formula	case	functional	remark	stable charge state at the VBM of amorphous In₃GaZn₂O₈ [e]	most stable charge state when EF lies at the CBM of a-In₃GaZn₂O₈ [e]
substitutional nitrogen (N_O) near the interface in an amorphous Al₂O₃-on-In₃GaZn₂O₈ stack, both layers amorphous	z = 0.1 Å into amorphous In₃GaZn₂O₈, with z = 0 at interface 1	HSE06 hybrid DFT	one site in one model; shallow levels aren't counted; includes a wider rearrangement of the stack; a more oxidized form may be more stable; its depth differs with its charge	5	-1